First-principles data

Calculations on slip by 1/2[110] on the (001) plane in rhodium metal [Fm-3m, cubic] with PBEsol on r2SCAN geometries (remark: not checked against measurements) yield a γ_usf with in-plane atomic positions held fixed and relaxation along the plane normal of 1198 mJ/m². With HSE06 on r2SCAN geometries, we obtain for slip by 1/2[1-10] on the (111) plane in silicon carbide [F-43m, cubic] (glide set) (remark: not checked against measurements; the cell has little or no gap) an unstable SFE with both in-plane and out-of-plane relaxation of 3144 mJ/m². With LDA on r2SCAN geometries, we obtain for slip by 1/3[-12-10] on (10-10) in BeO [P63mc] (between atomic planes 1.54 Å apart, under 2% tensile biaxial strain in the plane) (remark: not checked against measurements) a γ_usf with in-plane atomic positions held fixed and relaxation along the plane normal of 2818 mJ/m². With DFT (r2SCAN), we obtain for slip by 1/2[1-10] on the (111) plane in gallium(III) arsenide [F-43m, cubic] (glide set) (remark: not checked against measurements) an unstable SFE with both in-plane and out-of-plane relaxation of 1332 mJ/m² and a normalised shear displacement at the peak of the γ-line, relaxed laterally and along the normal of 0.75.